At the r²SCAN level, PdNiSi₂ (0 1 0) (space group Pmc2₁, #26) (5.9-Å-thick slab) shows a specific surface energy of 1.88 J/m^2. At the GGA-PBE level, CuPt-ordered InGaSb₂ (11-20) (6.8-Å-thick slab) shows a specific surface energy of 0.39 J/m^2. According to r²SCAN, NaMoO₂ (11-20) (space group R-3m, #166) (8.5-Å-thick slab) has a specific surface energy of 1.21 J/m^2. According to PET-OMAD-S (machine-learned potential), the (010) surface of CuGaAsCl (space group Cc) (3.9 Å film) has a specific surface energy of 0.22 J/m^2. At the LDA (VWN) level, the (111) surface of Cr (space group Im-3m) (7.3 Å film) (remark: doubtful: it includes the strain energy of another functional's geometry) shows a specific surface energy of 4.00 J/m^2. In the lab, Cr (bcc, Im-3m) shows a mean surface energy of 2.32 J/m² (value for 0 K). According to GGA-PBE, CoNiSi (1 0 0) (space group Pnma, #62) (9.8-Å-thick slab) has a specific surface energy of 2.28 J/m^2. At the LDA level, the (10-11) surface of GeSb2Se2Te2 (space group R-3m) (3.5 Å film) shows a specific surface energy of 0.52 J/m^2. According to GGA-PBEsol, RhAl₃ (1 1 0) (space group P4/mmm, #123) (10.1-Å-thick slab) (remark: doubtful: it includes the strain energy of another functional's geometry) has a specific surface energy of 1.69 J/m^2. According to LDA, GaAl₂ (1 0 0) (space group C2/m, #12) (14.0-Å-thick slab) (remark: doubtful: it includes the strain energy of another functional's geometry) has a specific surface energy of 0.84 J/m^2. According to GGA-PBE, chalcopyrite InGaP₂ (1 1 0) (8.0-Å-thick slab) (remark: doubtful: it includes the strain energy of another functional's geometry) has a specific surface energy of 0.64 J/m^2. According to GGA-PBEsol, Li₂GeO₃ (1 1 0) (space group Cmc2₁, #36) (9.5-Å-thick slab) has a specific surface energy of 0.91 J/m^2. According to r²SCAN, rutile-type SiO₂ (1 0 0) (8.5-Å-thick slab) has a specific surface energy of 1.33 J/m^2. In the lab, SiO2 (amorphous) shows a mean surface energy of 0.27 J/m² (surface enthalpy). According to PET-OMat-S (machine-learned potential), TaNbP₂ (0 1 0) (space group Pc, #7) (4.7-Å-thick slab) has a specific surface energy of 2.00 J/m^2. According to GGA-PBE, CdO (0 0 1) (space group Fm-3m, #225) (7.2-Å-thick slab) has a specific surface energy of 0.54 J/m^2. Measurements on CdO (Fm-3m) find a mean surface energy of 0.5 J/m² (rough surface enthalpy from heat of dissolution of powder, heat of solution calorimetry). At the PET-OMat-S (machine-learned potential) level, PtNiGeSi (1 1 0) (space group P4mm, #99) (4.7-Å-thick slab) shows a specific surface energy of 0.52 J/m^2. According to GGA-PBEsol, SrZn₂Sb₂ (10-11) (space group P-3m1, #164) (6.9-Å-thick slab) has a specific surface energy of 0.61 J/m^2. According to GGA-PBEsol, Al₂NP (11-20) (space group P3m1, #156) (7.0-Å-thick slab) (remark: doubtful: it includes the strain energy of another functional's geometry) has a specific surface energy of 0.48 J/m^2. At the PET-OMat-S (machine-learned potential) level, the (10-10) surface of Hf2TiCN2 (space group P-3m1) (11.0 Å film) shows a specific surface energy of 2.59 J/m^2. At the GGA-PBEsol level, the (10-10) surface of CoCu (space group P63/mmc) (8.5 Å film) shows a specific surface energy of 2.07 J/m^2. At the MACE-MPA-0 (machine-learned potential) level, HfTiO₄ (1 0 0) (space group Pmma, #51) (7.8-Å-thick slab) shows a specific surface energy of 0.69 J/m^2. According to rev-vdW-DF2, TaIrSi (0 1 0) (space group Pnma, #62) (7.6-Å-thick slab) (remark: doubtful: it includes the strain energy of another functional's geometry) has a specific surface energy of 3.13 J/m^2. At the LDA level, δ-WN (11-20) (8.6-Å-thick slab) (remark: doubtful: it includes the strain energy of another functional's geometry) shows a specific surface energy of 2.31 J/m^2. According to SevenNet-l3i5 (machine-learned potential), NiSi₂ (0001) (space group P-3m1, #164) (10.6-Å-thick slab) has a specific surface energy of 1.13 J/m^2. According to BLYP, the (110) surface of ZrTiN2 (space group P4/mmm) (6.6 Å film) (remark: doubtful: it includes the strain energy of another functional's geometry) has a specific surface energy of 0.91 J/m^2. At the PET-OMat-S (machine-learned potential) level, InGaAlAs₃ (11-20) (space group P3m1, #156) (6.2-Å-thick slab) shows a specific surface energy of 0.56 J/m^2. At the GGA-PBE level, delafossite PdCoO₂ (11-20) (space group R-3m, #166) (8.4-Å-thick slab) shows a specific surface energy of 1.56 J/m^2. According to PBE+D3(BJ), MgSnN₂ (11-20) (space group R3m, #160) (3.4-Å-thick slab) has a specific surface energy of 1.44 J/m^2. According to PET-MAD-S 1.6 (machine-learned potential), Hf₃C₂N (1 0 0) (space group C2/m, #12) (13.7-Å-thick slab) has a specific surface energy of 1.65 J/m^2. At the GGA-PBE level, HfTi₄N₅ (0 0 1) (space group I4/m, #87) (6.5-Å-thick slab) shows a specific surface energy of 1.27 J/m^2. At the SevenNet-0 (machine-learned potential) level, the (110) surface of TiAuAg2 (space group P4/mmm) (9.5 Å film) shows a specific surface energy of 0.63 J/m^2. At the GGA-PBEsol level, monoclinic Ba₂BiTaO₆ (0 1 0) (6.0-Å-thick slab) shows a specific surface energy of 0.57 J/m^2. At the MACE-MPA-0 (machine-learned potential) level, the (100) surface of SrBiO2I (space group Cmcm) (8.8 Å film) shows a specific surface energy of 0.87 J/m^2.